aqueous [Ge(C6H5O3)(OH)3(H2O)], distorted octahedral, singlet, ligand bound by 1 carbonyl O and 1 phenolic O; ligand, in any protonation state: maltolate by B3LYP-D4/C-PCM with no outer waters -> bond length from Ge to the phenolic O of the ligand 1.906 Å, d(Ge–O, ligand carbonyl) 2.013 Å, d_min(Ge–OH) 1.821 Å, longest Ge–OH bond length 1.826 Å, r(Ge–O_water) 2.443 Å